Calculated properties

formula, space group, system, experiment, method, remark, net spin moment [Bohr magnetons per atom]
(010) monoclinic BaCaFeN2 surface, "C2/m, monoclinic", 4.9 Å film, -, PBEsol, not the ground state, 0.4
tetragonal YMoO4, "I41/amd, tetragonal", -, -, r²SCAN, -, 0.2
(100) tetragonal YbMn2Ge2 surface, "I4/mmm, tetragonal", 7.8 Å film, -, r²SCAN, 4f moments left out, 1.2
(110) tetragonal Hf4MnFe3 surface, "P4/mmm, tetragonal", 8.8 Å film, -, PBEsol, -, 0.4
Fe4CoSi, -, "slab model of the (101) surface, about 11 Å thick (on the ordered crystal's own axes), with Ni for the outermost Fe", -, r²SCAN, -, 1.6
Cr2TeO6, -, "(001) film, about 9 Å thick", -, r²SCAN, -, 0.4
tetragonal GdCo2B2, "I4/mmm, tetragonal", -, saturation moment per atom 1.28 μB, HISS, -, 1.4
monoclinic NbVSn2S6Se2, "Cm, monoclinic", -, -, HSE06, -, 0.2
Co4PtAl5, P4/mmm, "(110) surface, 5.9 Å film", -, PBEsol, -, 0.2
(101) tetragonal HfVAu4 surface, "P4/mmm, tetragonal", 12.8 Å film, -, HSE06, -, 0.4
(010) orthorhombic CoPt6Ni5 surface, "Cmmm, orthorhombic", 17.1 Å film, -, r²SCAN, -, 0.8
triclinic CsVAsPS7, "P1, triclinic", -, -, PBEsol, -, 0.2
(100) orthorhombic CoCrAs2 surface, "Pmn21, orthorhombic", 10.4 Å film, -, HISS, -, 1.1
(010) orthorhombic PuOsB4 surface, "Cmmm, orthorhombic", 4.7 Å film, -, r²SCAN, not the ground state, 0.6
(10-10) trigonal MnNi3Zn2 surface, "P-3m1, trigonal", 3.5 Å film, -, r²SCAN, -, 0.8
(0001) hexagonal CrRh3 surface, "P63/mmc, hexagonal", 8.4 Å film, -, PBEsol+SOC, doubtful, 0.4
tetragonal V2Pd5Au, "I4/mmm, tetragonal", -, -, HSEsol, not the ground state, 0.5
(001) tetragonal Cu4MnTe4 surface, "I-42m, tetragonal", 11.8 Å film, -, BEEF-vdW, -, 0.4
V2FeS4, C2/m, -, -, r²SCAN, -, 0.6
(001) rock-salt NpS surface, -, 8.1 Å film, -, r²SCAN, -, 2.1
MnPtCu2, I4/mmm, "(100) surface, 3.7 Å film", -, r²SCAN, -, 1.2
PuAl4, Imma, "(100) surface, 6.6 Å film", -, PBEsol, not the ground state, 1.1
GdPtSi, -, "slab model of the (110) surface, about 7 Å thick, with Au for the outermost Pt", -, PBEsol, -, 2.4
rhombohedral Ba4ZrTaRu2O12, "R-3m, rhombohedral", -, -, r²SCAN, -, 0.1
ZrRu2Si2, -, "slab model of the (100) surface, about 8 Å thick (on the ordered crystal's own axes), with Ni for the outermost Ru", -, HSE06, -, 0.1
monoclinic V2CdBr6, "C2/m, monoclinic", "two-dimensional structure, 1 layer", -, rVV10, not the ground state, 0.7
(10-10) hexagonal Y2FeCo3 surface, "P63/mmc, hexagonal", 4.4 Å film, -, HSE06, "doubtful: the cells may be in different spin or electronic states, so their differences needn't come from the stated change", 1.2
(101) tetragonal CrIr surface, "P4/mmm, tetragonal", 6.4 Å film, -, r²SCAN, -, 1.4
Y2O3, -, "slab model of the (001) surface, about 13 Å thick, with Gd for the outermost Y", -, PBEsol, -, 0.7
(010) monoclinic Fe2Co2Al7 surface, "C2/m, monoclinic", 3.7 Å film, -, MS1, -, 0.7
(001) cubic Ti4MnSe8 surface, "F-43m, cubic", 10.4 Å film, -, PBEsol, -, 0.3
(110) cubic MnAu2Ga surface, "Fm-3m, cubic", 4.5 Å film, -, r²SCAN, -, 1.2